Simulation summary

DFT-PBEsol run on Q³ α-cristobalite SiO2(101) surface (4.9 SiOH nm⁻²), band of the antisymmetric Si-O stretch of O bonded to two Si (one mode per cell) at the reacting site before the step O-SiMe3* + Si2Cl6 → O-Si(SiCl3)Cl2* + SiMe3Cl (earlier: SiMe3(NMe2) binds at O-H and loses NMe2 as HNMe2; SiCl3 = trichlorosilyl), 1.6 nm² cell finished: d_avg of the bonds involved in the stretching mode = 1.637 Å
r2SCAN+rVV10 run on hydroxylated m-HfO2(001) (7.6 μ-OH per nm²), band of the antisymmetric Hf-O stretch of OH bonded to two Hf (one mode per cell) at the reacting site after the step O-H* + O-MoO2Cl* → (O)2MoO2* + HCl (earlier: MoO2Cl2 binds at O-H and loses Cl as HCl), 1.1 nm² cell (remark: the product may have lower forms) finished: d_avg of the bonds involved in the stretching mode = 2.045 Å, axial component of the bond's Cartesian interatomic force constant = 10.1 eV/Å²
rev-vdW-DF2 run on bare Cu(111), band of the Mo-O stretch of O bonded to Mo (one mode per cell) at the reacting site after the step MoO2Cl2 → MoOCl2* + O*, 0.9 nm² cell (remark: the product may have lower forms) finished: d_avg of the bonds involved in the stretching mode = 1.672 Å
rev-vdW-DF2 run on Ru(0001) with 0.25 ML of O in hcp hollows, (2×2), band of the antisymmetric C-H stretch of CH3 bonded to N (the higher in wavenumber of 2 such; one mode per cell) at the reacting site after the step SiMe3(NMe2) → SiMe3* + NMe2*, 1.0 nm² cell (remark: the product may have lower forms) finished: d_avg of the bonds involved in the stretching mode = 1.100 Å
r2SCAN+rVV10 run on amorphous InGaZnO4 surface model (OH coverage = 6.9 nm⁻²), band of the Al-O stretch of OH bonded to Al and In (one mode per cell) at the reacting site before the step O-H* + O-AlCl2* → (O)2AlCl* + HCl (earlier: AlCl3 monomer binds at O-H and loses Cl as HCl), 1.2 nm² cell (remark: one small patch, and a learned potential made the glass; other bonds also changed, which the equation doesn't show) finished: d_avg of the bonds involved in the stretching mode = 1.786 Å, axial component of the bond's Cartesian interatomic force constant = 13.2 eV/Å²
DFT-PBEsol run on clean Si(001)-(2×1) surface, band of the antisymmetric Si-C stretch of C bonded to four Si (the higher in wavenumber of 2 such; one mode per cell) at the reacting site after the step Si2H6(g) → Si2H5* + H* (at the two atoms of one dimer (bare Si and bare C)), 2.4 nm² cell (remark: the product may have lower forms) finished: d_avg of the bonds involved in the stretching mode = 1.944 Å
r2SCAN+rVV10 run on (SH + H)/Ge(100)-(2×1) with one pair on every dimer and all pairs oriented alike along the row, band of the Mo-Cl stretch of Cl bonded to Mo (mixed with the skeletal bend at Mo bonded to Cl, two O and S; one mode per cell) at the reacting site after the step S-H* + MoO2Cl2 → S-MoO2Cl* + HCl, 1.3 nm² cell (remark: the product may have lower forms) finished: d_avg of the bonds involved in the stretching mode = 2.277 Å, axial component of the bond's Cartesian interatomic force constant = 14.3 eV/Å²
rev-vdW-DF2 run on W(110) with 0.5 ML O in threefold hollows, (2×1), band of the antisymmetric W-O stretch of O bonded to Si and three W (the higher in wavenumber of 2 such; one mode per cell) at the reacting site after the step SiMe3(NMe2) → SiMe3* + NMe2*, 1.1 nm² cell (remark: the product may have lower forms) finished: d_avg of the bonds involved in the stretching mode = 2.146 Å
r2SCAN+rVV10 run on bare Mo(110) surface, band of the Si-H stretch of SiH bonded to four Mo (one mode per cell) at the reacting site after the step SiH2* → SiH* + H* (earlier: SiH4 dissociates at its bond to H, then the fragment gives H to the face), 1.1 nm² cell (remark: the product may have lower forms) finished: d_avg of the bonds involved in the stretching mode = 1.492 Å, axial component of the bond's Cartesian interatomic force constant = 16.3 eV/Å²
DFT-PBEsol run on β-Si3N4(10-10) covered with NH2 (4.5 nm⁻²) and NH (4.5 nm⁻²), band of the symmetric N-H stretch of weakly hydrogen-bonded NH2 bonded to Si (one mode per cell) at the reacting site after the step N-H* + Hf(NMe2)4 → N-Hf(NMe2)3* + HNMe2, 1.3 nm² cell (remark: the product may have lower forms) finished: d_avg of the bonds involved in the stretching mode = 1.030 Å
r2SCAN+rVV10 run on 4H-SiC(0001), with one OH on each top Si atom, band of the O-H stretch of hydrogen-bonded OH bonded to Hf and Si (one mode per cell) at the reacting site after the step O-H* + HfCl4 → O-HfCl3* + HCl, 1.0 nm² cell (remark: an idealized termination; the product may have lower forms) finished: d_avg of the bonds involved in the stretching mode = 0.980 Å, axial component of the bond's Cartesian interatomic force constant = 41.9 eV/Å², H···O hydrogen-bond length = 2.14 Å
rev-vdW-DF2 run on amorphous Al2O3 surface model (OH coverage = 7.2 nm⁻²), band of the O-H stretch of hydrogen-bonded OH bonded to two Al (the higher in wavenumber of 2 such; one mode per cell) at the reacting site before the step O-H* + HfCl4 → O-HfCl3* + HCl, 1.1 nm² cell (remark: one small patch, and a learned potential made the glass; other bonds also changed, which the equation doesn't show) finished: d_avg of the bonds involved in the stretching mode = 0.990 Å